Simulation summary

* gas-phase ligand-exchange reaction GaF3 + SiH2Cl2 → GaHF2 + SiHCl2F: CCSD(T)//ωB97X-D3(BJ) (remark: not checked against measurements; its basis overbinds saddles with such heavy atoms, so the barrier is probably too low) 298 K activation enthalpy for the singlet channel measured from the separated-reactant asymptote 8.0 kJ mol⁻¹
* gas-phase reaction Si(OiPr)4 + H2O → Si(OH)(OiPr)3 + iPrOH: ωB97M(2)//PBE0-D3(BJ) (remark: not checked against measurements; the barrier from the reactants' complex may be much higher) ΔH‡ (298 K), one step, relative to separated reactants 93.1 kJ mol⁻¹
* the gas-phase silylation MoCl5 + SiHCl3 → Mo(SiCl3)Cl4 + HCl: PW6B95-D3(BJ)//ωB97X-D3(BJ) (remark: not checked against measurements) ΔH‡(298 K) relative to separated reactants on the doublet surface 97.1 kJ mol⁻¹
* gas-phase reaction Sc(OiPr)3 → ScH(OiPr)2 + Me2CO: CCSD(T)//PBE0-D3(BJ) (remark: not checked against measurements; the saddle lies below the separated products; a lower saddle may have been missed) single-step barrier height in enthalpy at 298 K 125.0 kJ mol⁻¹
* gas-phase reaction TaF5 + CH3OH → Ta(CH3O)F4 + HF: CCSD(T)//ωB97X-D3(BJ) (remark: the same calculation in ωB97M-V missed its lab check on activation energies; the saddle lies below the separated products; its basis overbinds saddles with such heavy atoms, so the barrier is probably too low) 298 K activation enthalpy for the singlet channel measured from the separated-reactant asymptote -16.0 kJ mol⁻¹
* gas-phase reaction Mo(O)HBr2 → MoOBr + HBr: CCSD(T)//PBE0-D3(BJ) (remark: not checked against measurements; the saddle lies below the separated products; a large T1 diagnostic; the products need a change of spin) single-step barrier height in enthalpy at 298 K 225.6 kJ mol⁻¹
* the gas-phase reaction AlH3(NMe3) + NH3 → AlH2(NH2)(NMe3) + H2: ωB97M(2)//PBE0-D3(BJ) (remark: not checked against measurements; the barrier from the reactants' complex may be much higher) ΔH‡ (298 K), one step, relative to separated reactants 77.0 kJ mol⁻¹
* gas-phase reaction SnMe3(OiPr) → SnMe3(OH) + propene: r²SCAN-D4//PBE0-D3(BJ) (remark: not checked against measurements) single-step barrier height in enthalpy at 298 K 238.1 kJ mol⁻¹